PBEsol gives cubic Mg3ZnO4 (Pm-3m, no. 221) (+2.25% shear deformation between [001] and [110]) a mean electron effective mass of 0.27 electron masses.
LDA predicts that orthorhombic tin monoxide (SnO) (Cmc2_1, no. 36) has a mean electron effective mass of 0.27 electron masses.
PBEsol predicts that orthorhombic Cu3Mn (Pmmm, no. 47) (under biaxial strain of +3% in the (001) plane) (remark: doubtful) has an energy relative to the unstrained cell of 15.73 meV/atom.
PBE+D3(BJ) predicts that hexagonal WMoSe2Te2 (P-6m2, no. 187) (under biaxial strain of -0.5% in the (0001) plane) has a volume of 21.7 Å³ per atom.
r2SCAN gives MgTiS3 (P1) (+2.25% shear strain between [100] and [010]) (remark: doubtful: the differences between the cells may be largely numerical noise or rounding) a theoretical band gap of 0.38 eV.
PBE gives tetragonal Ba2TiNbO6 (P4/mmm, no. 123) (same cell size and shape as Sr2TiNbO6) a mean distance to the nearest neighbour of 2.156 Å and a mean distance from the Ba site to its 12 nearest neighbours of 2.833 Å.
r2SCAN predicts that orthorhombic ZrTiS4 (Pmmn, no. 59) has a volume of 23.5 Å³ per atom.
r2SCAN predicts that orthorhombic NiCu3 (Cmmm, no. 65) (under an applied pressure of 4.5 GPa) has a theoretical band gap of 0.00 eV. As measured, Cu0.75Ni0.25 (alloy, Fm-3m) at ambient pressure has a band gap of 0 eV (metallic, no gap).
r2SCAN predicts that a sheet of Al2SeS has an electron affinity of 3.84 eV.
PBE+U predicts that Sr6Y2V4O15 (C2) has a volume of 15.2 Å³ per atom.
PET-OMat-S (machine-learned potential) predicts that cubic Mn3Ni5 (Im-3m, no. 229) has a lowest optical phonon at the zone centre (negative if imaginary) of -60.15 cm⁻¹.
PBEsol predicts that rhombohedral In3GaO6 (R3, no. 146) (under biaxial strain of +1.5% in the (0001) plane) has a mean electron effective mass of 0.16 electron masses.